DFT results

aqueous [Y(C4H4O6)(H2O)5]⁺, dodecahedral, singlet, ligand bound by 1 alcohol OH and 2 carboxyl O, protonated at alcohol O and coordinated alcohol O; ligand, in any protonation state: L-tartrate by B3LYP-D4/C-PCM with no outer waters => length of the shortest bond between Y and a carboxyl O of the ligand 2.299 Å, d_max(Y–O_carboxyl) 2.323 Å, bond length from Y to the ligand's alcohol OH 2.444 Å, shortest Y–O(water) distance 2.392 Å, longest Y–water bond distance 2.441 Å